Calculated properties

HSE06 gives an Al atom (bonded to 3 O at 1.77 to 1.79 Å and 1 N at 1.78 Å; bonded to the added N; 5.1 Å into the amorphous Al2O3 from the interface) at an O vacancy with added N (charge -1; 5.3 Å into the amorphous Al2O3 from the interface) in a stack of amorphous Al2O3 on an amorphous InGaZn4O7 substrate (remark: one small model of the interface) an intrinsic-atomic-orbital (IAO) charge of Al (ground state) of 1.29 e.
r2SCAN gives a pristine Hf–O bond near the a-HfO2/a-SiO2 interface (structural model 2) (0.9 Å into the amorphous HfO2 from interface 1, total charge 0, reaction: among the atoms of Hf-O + H2, a step that breaks Hf-O and H-H and forms Hf-O, Hf-H, Hf-O and O-H) (remark: one path at one site in one model; may include a change elsewhere in the stack; the end differs between HSE06 and r2SCAN; not checked against measurements) a reaction energy (final less initial state) of 0.48 eV.
HSE06 on r²SCAN geometries predicts that a Ga atom (bonded to 4 O; 3.68 Å from the defect) at interstitial H (charge -1; as H on metal; nearest metals Ga at 1.6 Å, Ga at 1.8 Å, Ga at 2.8 Å, Ga at 2.8 Å and Ga at 3.0 Å) in amorphous Ga2O3 (remark: such values missed their lab check; a learned potential made the glass; usually not the lowest form at this charge; includes a lasting rearrangement of the glass; the sign means little, as η is near 1) has a quadrupole coupling C_Q of ⁷¹Ga of 23.6 MHz.
binary-encounter-Bethe (BEB) theory on G0W0 levels//ωB97X-D3(BJ) predicts that gaseous GeCl(NMe2) (name: chloro(dimethylamido)germanium) (remark: not checked against measurements) has an electron-impact ionization rate coefficient (Maxwellian electrons, kT = 2 eV) of 5e-16 m³/s, an electron-impact ionization rate coefficient (Maxwellian electrons, kT = 3 eV) of 3.8e-15 m³/s, an electron-impact ionization rate coefficient (Maxwellian electrons, kT = 5 eV) of 2.4e-14 m³/s and an electron-impact ionization rate coefficient (Maxwellian electrons, kT = 10 eV) of 1.2e-13 m³/s.
r²SCAN molecular dynamics gives the recoil ejection of H from the surface of Si(111):H (one H per top Si atom) plus 3.5 nm⁻² of extra H (H recoil perpendicular to and away from the surface, outermost site, 1 H–Si surface bond, cell area 1.15 nm², 0 K) (remark: this method missed its lab check on differences between elements' cohesive energies; from the kinematics of one elastic head-on hit from behind, so not a sputtering threshold) a minimum He ion energy to give the threshold recoil of 6.23 eV, a minimum Ne ion energy to give the threshold recoil of 22.1 eV, a minimum Ar ion energy to give the threshold recoil of 41.7 eV, a minimum Kr ion energy to give the threshold recoil of 85.3 eV, a minimum Xe ion energy to give the threshold recoil of 132 eV and a minimum electron energy to give the threshold recoil of 1.84 keV.
HSE06 on r²SCAN geometries predicts that an In atom (bonded to 5 O; 3.78 Å from the defect) at interstitial H (charge -1; as H on metal; nearest metals In at 1.8 Å, In at 2.0 Å, Ga at 3.1 Å, Ga at 3.5 Å and Ga at 3.7 Å) in amorphous oxide of In and Ga in the atomic ratio 1:1 (remark: such values missed their lab check, which had only other elements; a learned potential made the glass; usually not the lowest form at this charge) has a quadrupole coupling C_Q of ¹¹⁵In of -141 MHz.
DD-r²SCAN gives a La-on-Al substitution in sapphire (alumina) (spin-polarized, total moment 1 μB at charge state +1 and 0 μB at charge state 0) (remark: such values missed their lab check) a vertical emission energy if radiative (electron capture at charge +1) of 6.46 eV, a vertical photoionization energy (electron release from charge 0) of 9.72 eV, a vertical emission energy if radiative (hole capture at charge 0) of 0.43 eV and a vertical photoionization energy (hole release from charge +1) of 3.69 eV.
r²SCAN+rVV10//rev-vdW-DF2 predicts that the reaction Ir(CH2CHCHCH2)(Cp)* → Ir(CH2CHCHCH2)* + (Cp)* on Ir(211) (remark: the same calculation in rev-vdW-DF2 missed its lab check; DFT didn't follow the whole path) has an activation barrier from the adsorbed reactant of 0.05 eV and an energy of the transition state relative to the gas-phase reactant of -5.06 eV.